DFT results

Crystal & Space group & System & Method & Remark & Result \\
\hline
amorphous SiO2 with 4.1 OH per nm² & - & Cl atom (bonded to Si; accepting an H bond from O; one of 2 alike) of intact adsorbed SiCl2, coverage 0.69 per nm² & HSE06 ΔSCF on r²SCAN+rVV10 geometries & not checked against measurements; one small patch, and a learned potential made the glass; the surface is metastable, as it has a lower form; at best metastable, as a reacted form is lower & Cl 2p3/2 XPS chemical shift referenced to the Cl atom bonded to Si in the free SiCl2 molecule -1.30 eV \\
Mn in hcp Ru at the symmetric tilt grain boundary with boundary plane (11-21) and rotation axis [1-100] & - & solute concentration at the boundary of 1 atom/0.84 nm² & PBEsol & only its sign in r2SCAN was checked against measurements & Rice-Wang ΔW_sep per solute, most favorable free-surface site on either side of the fracture (< 0 embrittling) -0.40 eV \\
GaN:Zn,Si (16.7 and 16.7 cat%, respectively), layered hexagonal structure with the layers fixed flat & - & fully relaxed, single Ga32Zn8Si8N48 SQS & HSE06 on r²SCAN+rVV10 geometries & not checked against measurements & energy difference from the wurtzite phase, E − E_wurtzite 484.3 meV per formula unit \\
a-In–Ga–Zn–O with cation ratio In:Ga:Zn = 1:1:4 & - & O atom (bonded to 1 In and 3 Zn; 2.99 Å from the defect) at an O vacancy (charge 0; the missing O was bonded to 1 Ga and 3 Zn; nearest metals Zn at 1.5 Å, Ga at 1.6 Å, Zn at 2.2 Å, Zn at 2.6 Å and Zn at 2.8 Å) & r²SCAN & such values missed their lab check; a learned potential made the glass; includes a lasting rearrangement of the glass; the sign means little, as η is near 1 & ¹⁷O quadrupolar coupling constant C_Q -2.14 MHz; η (EFG) 0.98 \\
pair of neutral Mg and Co atoms in vacuum & - & lowest electronic state identified & scalar-relativistic r²SCAN & - & HOMO energy at 1.6 Å -3.27 eV; HOMO energy at 1.8 Å -3.81 eV; HOMO energy at 2 Å -3.90 eV; HOMO energy at 2.2 Å -4.00 eV \\
gaseous SiEt(NMe2) & - & name: (dimethylamido)(ethyl)silicon & B2GP-PLYP-D3(BJ)//ωB97X-D3(BJ) & not checked against measurements; more diffuse functions might bind the anion more; the ion is at best metastable & adiabatic electron affinity (AEA) -0.13 eV; first VDE of the corresponding monoanion 0.21 eV \\
the reaction SiIN(C(CH3)(NCH3))(CH3)* → Me-amd* + SiI* on Si-terminated NiSi2(111) & - & Me-amd: N,N'-dimethylacetamidinate & rev-vdW-DF2 & a lower path, on which other bonds change too, may exist & length of the breaking N-Si bond in the transition state 2.81 angstrom; imaginary frequency of the transition state (magnitude, rigid slab) 84 cm^-1; net Bader charge of the adsorbate at the transition state -0.69 e; zero-point energy correction to the forward activation energy -0.06 eV \\
4-layer hexagonal (4H) form of PrAlO3 & - & space group P31c, zero stress & HSE06 on r²SCAN+rVV10 geometries & not checked against measurements; the 4H hexagonal cell's phonons weren't tested; 4f levels left out & computed bandgap 5.4 eV \\
hydroxylated monoclinic HfO2(-111), with 2.3 terminal OH and 2.3 bridging OH per nm² & - & O atom (bonded to Mo) of intact adsorbed MoOCl4, coverage 0.76 per nm² & r²SCAN on r²SCAN+rVV10 geometries & partly dissociated, with a bond stretched by over 18%; a bond of the surface opens & ground-state Bader charge of O -0.71 e \\
La in place of Hf paired with a vacancy of O at the 180° domain wall on (100) in polar orthorhombic (Pca21) HfO2 & - & with the tetragonal pattern reversed and the polar layers in register, charge +1, defect at (0, 0, 0) and (0.25, -0.25, -0.25) of the non-polar parent's cell, 3-fold O site, one defect per 51 Å² of wall, wall moving with oxygen crossing the cation plane & PBEsol on r²SCAN+rVV10 geometries & not checked against measurements & intrinsic domain-wall motion barrier (no defect) for the same wall area 0.103 eV \\
bare Mo(110) & - & C atom (in C4H4S; bonded to H and 2 C, and to Mo of the surface; C-C 1.43 to 1.44 Å, C-surface Mo 2.25 Å) of reacted thiophene (rearranged), coverage 0.89 per nm² & r²SCAN on r²SCAN+rVV10 geometries & other products may be lower & ground-state Bader charge of C -0.15 e; atoms-in-molecules (AIM) charge on C with the core vacancy present and its charge counted -1.25 e; Bader electron gain ΔN of the adsorbate in response to core ionization (overestimates the transferred charge) 0.83 \\
reaction Si3H8* → SiH3SiH2SiH2* + H* on Si-terminated ZrSi2(021) (axes c < a < b) & - & - & rev-vdW-DF2 & this method missed its lab check; a pose with a barely broken bond is lower & barrier height from the adsorbed reactant to the transition state 0.17 eV \\
NbSi2 & P6222 & Ni on Nb's site & RPBE & not checked against measurements & formation energy relative to the most stable Ni site in the extreme Nb-rich limit, where a native defect has zero formation energy 3.35 eV; formation energy relative to the most stable Ni site in the extreme Si-rich limit, where a native defect has zero formation energy 0.00 eV; relative formation energy of Ni (most stable site = 0) at chemical potentials midway between the two limits 0.21 eV \\
the intermediate in the aqueous cleavage of the Si-Si bond of SiH(GeH3)2-SiH3 (a cluster model of SiGe) by water & - & 3 further explicit waters, in pure water, direct path with no adduct; at this point: with the bond broken and a new group on the center & ωB97M-V/SMD//B3LYP-D4 & - & charge of the central Si in Knizia's intrinsic atomic orbital scheme 0.73 e; IAO-derived partial atomic charge on the Si being displaced -0.21 e; WBI(Si–O, new bond) 0.73 \\
gas-phase ligand exchange Cu(Me-amd) + Zn(C2H5)2 → Cu(C2H5) + Zn(Me-amd)(C2H5) & - & Me-amd: N,N'-dimethylacetamidinate & r²SCAN-D4//ωB97X-D3(BJ) & not checked against measurements & reaction enthalpy ΔHr (298 K) -44.6 kJ/mol \\
Cu2Cd Laves phase & P63/mmc & (11-20) top surface, current along [0001], single crystal with fully diffuse surfaces & r²SCAN + a Boltzmann size-effect model & not checked against measurements; its bulk resistivity comes from a calculation that missed its lab check & thin-film resistivity at 295 K and 5 nm thickness 19.6 micro-ohm cm; thin-film resistivity at 295 K and 10 nm thickness 14.0 micro-ohm cm; thin-film resistivity at 295 K and 20 nm thickness 11.0 micro-ohm cm \\
polar Pca2₁ phase of HfO2 with 9.38 cat.% Be and compensating vacancies on 4.69% of O sites & - & fully relaxed, single Hf29Be3O61 SQS & HSE06 & not checked against measurements; the polar phase is strongly distorted; a more distorted form of the stress-free polar phase is lower & mean optical dielectric constant 4.21 \\
amorphous form of InGaZnO4 & - & O atom (bonded to 1 In, 1 Ga and 1 Zn; 3.16 Å from the defect) at an O vacancy holding one H (charge -1; as H on metal; the missing O was bonded to 2 In and 2 Zn; nearest metals In at 2.0 Å, Zn at 2.0 Å, In at 2.5 Å, Zn at 2.8 Å and Ga at 3.6 Å) & r²SCAN & such values missed their lab check; a learned potential made the glass; it may ionize in a larger cell; metals trap two of the electrons, and in HSE06 such forms are almost never as stable as charge +1 & ¹⁷O quadrupolar coupling constant C_Q 4.91 MHz; η (EFG) 0.35 \\
Cr_Mo–V_Te complex in free-standing monolayer 2H-MoTe2 & - & - & HSE06 & such values missed their lab check & (−1/−2) thermodynamic transition level above the valence band edge 1.40 eV; (−1/−2) thermodynamic transition level below the conduction band edge 0.17 eV; ε(-1/-2) − E_vac -3.82 eV \\
alpha-Ta5Si3 & I4/mcm & r2SCAN structure & r²SCAN & - & ρλ along the a axis at constant λ 17.8 ×10⁻¹⁶ Ω m²; ρ₀λ product along c (constant mean free path approximation) 16.3 ×10⁻¹⁶ Ω m²; ρλ product (constant mean free path, from the direction-averaged conductivity) 17.3 ×10⁻¹⁶ Ω m² \\
freestanding (010)-oriented ZrO2 thin film 6 cation layers thick, cut from the ferroelectric orthorhombic Pca2_1 phase & - & polar axis ∥ c, double-sided HCl adsorption at 2 per 27 Å² per face & one-shot HSE06 on r²SCAN+rVV10 orbitals and geometries & not checked against measurements; sensitive to the arrangement of H & ionisation energy change ΔIE from the bare film (bulk band-edge reference, two-face average) 1.08 eV \\
gas-phase dissociation PhSH → Ph + SH & - & parent molecule: benzenethiol & B2GP-PLYP-D3(BJ)//ωB97X-D3(BJ) & not checked against measurements & bond dissociation energy at 0 K 3.70 eV \\
the gas-phase dissociation SnFI → SnI + F & - & - & B2GP-PLYP-D3(BJ)//ωB97X-D3(BJ) & not checked against measurements & bond dissociation energy at 0 K 4.93 eV \\
silicon (100) surface in the 2×1 reconstruction with one hydrogen atom bonded to each dimer atom & - & O atom (in C6H15O3Si; bonded to C and Si; one of 3 alike) of the adsorbed product of the step Si-H* + Si(OEt)4 → Si-Si(OEt)3* + EtOH, areal coverage of 0.85 per square nanometer & r²SCAN+rVV10 & the product may have lower forms & r(O-C) 1.43 angstrom; r(O-Si) 1.64 angstrom; height above the topmost non-hydrogen atom of the adsorbate-free surface 2.9 angstrom \\